At the DFT-r2SCAN level, polar orthorhombic (Pca21) Hf0.5Zr0.5O2 with Zn on 3.12% of the cation sites and compensating vacancies on 1.56% of the O sites (clamped to the polar phase's (001) plane at 0% biaxial strain, in its own lowest orientation, one quasi-random Zr16Hf15ZnO63 cell) (remark: not checked against measurements) shows a shortest cell edge in the pseudocubic setting of 5.049 Å, a middle pseudocubic lattice parameter of 5.090 Å and a long-axis lattice parameter of the pseudocubic cell of 5.260 Å.

At the r2SCAN+rVV10 level, polar orthorhombic (Pca21) ZrO2 with Y on 12.5% of the cation sites and compensating vacancies on 3.12% of the O sites (clamped to the polar phase's (111) plane at +2% biaxial strain, in its own lowest orientation, one quasi-random Zr28Y4O62 cell) (remark: not checked against measurements; the best-oriented polar phase is strongly distorted) shows a shortest cell edge in the pseudocubic setting of 5.148 Å, a middle pseudocubic lattice parameter of 5.182 Å and a long-axis lattice parameter of the pseudocubic cell of 5.317 Å.